First-principles data

Zn3SeS2 (space group Cc) by DFT-r2SCAN => work of adhesion at the interface with Ag(001) calculated with the r2SCAN functional 0.39 J/m^2, r²SCAN-calculated excess energy per unit area of the interface with Ag(001) 1.08 J/m^2, Wad/W_coh with Ag(001) (r2SCAN) 0.19
ScSe3 (space group Cmcm) by DFT-r2SCAN => work of adhesion at the interface with Ag(001) calculated with the r2SCAN functional 0.51 J/m^2, r²SCAN-calculated excess energy per unit area of the interface with Ag(001) 0.54 J/m^2, Wad/W_coh with Ag(001) (r2SCAN) 0.25
Ti3SnO8 (space group Cmmm), partner: Ag(001) by DFT-r2SCAN => work of adhesion at the interface with Ag(001) calculated with the r2SCAN functional 0.54 J/m^2
Sr2CaO3 (space group P-3m1) by DFT-r2SCAN => work of adhesion at the interface with Ag(001) calculated with the r2SCAN functional 0.37 J/m^2, r²SCAN-calculated excess energy per unit area of the interface with Ag(001) 1.27 J/m^2, Wad/W_coh with Ag(001) (r2SCAN) 0.18
Hf3GeO8 (space group I-42m), partner: Ag(001), face: (1 1 2) by DFT-r2SCAN => work of adhesion at the interface with Ag(001) calculated with the r2SCAN functional 0.81 J/m^2
BaZnS2 (space group Pnma) by DFT-r2SCAN => work of adhesion at the interface with Ag(001) calculated with the r2SCAN functional 0.49 J/m^2
Sc2TeO6 (space group P321) by DFT-r2SCAN => work of adhesion at the interface with Ag(001) calculated with the r2SCAN functional 1.01 J/m^2, r²SCAN-calculated excess energy per unit area of the interface with Ag(001) 1.48 J/m^2, Wad/W_coh with Ag(001) (r2SCAN) 0.51
La2SnSe (space group I41/amd) by DFT-r2SCAN => work of adhesion at the interface with Ag(001) calculated with the r2SCAN functional 1.11 J/m^2, r²SCAN-calculated excess energy per unit area of the interface with Ag(001) 0.47 J/m^2, Wad/W_coh with Ag(001) (r2SCAN) 0.55